## SiGe (space group P3m1), As substituting for Ge, 1 in 18
PBE results
remark: doubtful: it includes the strain energy of another functional's geometry
substitution energy: 0.52 eV

## Ga₄P₂AsSb (space group P3m1), Se atom occupying a Sb lattice site, 1 out of 4
PBE results
remark: doubtful
substitution energy: -0.58 eV

## AlNbHfC (space group P3̄m1), N atom occupying a C lattice site (next to 6 Hf), 1 out of 8
PBEsol results
substitution energy: -2.05 eV

## In (space group I4/mmm), Cd substituting for In, 1 in 27
r2SCAN results
substitution energy: 0.13 eV

## SnMoS₄ (space group P6̄m2), Sb atom occupying a Sn lattice site, 1 out of 4
r2SCAN+D3(BJ) results
substitution energy: 1.02 eV

## Ga₃InSe₃S (space group P3m1), Cl atom occupying a Se lattice site (site 1 of 3), 1 out of 12
PBE+D3(BJ) results
substitution energy: 0.52 eV

## PdPtSi (space group I4̄m2), Au atom occupying a Pd lattice site, 1 out of 8
PET-OMat-S (machine-learned potential) results
remark: doubtful
substitution energy: 1.33 eV

## SnGeSTe (space group R3m), Sb atom occupying a Sn lattice site, 1 out of 7
PBE results
substitution energy: 1.25 eV